Computed values

[r2SCAN] RuReW5Ta3 in P4mm: photon-energy span of the hyperbolic band = 0.00 eV, C*ab = 4, L* value = 78, color coordinate a* = 3, CIELAB yellow-blue coordinate b* = 2, lowest principal plasma energy = 3.10 eV
[r2SCAN] GaTlSe in P-3m1: solar absorptance of a flat surface = 53 %, luminous transmittance in daylight (200 nm film) = 0.0 %
[r2SCAN+rVV10] InTl2Br2Cl in P-3m1: min. optical phonon freq. = -21 cm⁻¹, highest Γ-point phonon frequency including LO–TO splitting = 139 cm⁻¹
[PBEsol] PdSrP in P-6m2: square-wire resistivity ρ (w = 8 nm, T = 300 K) = 23.7 μΩ-cm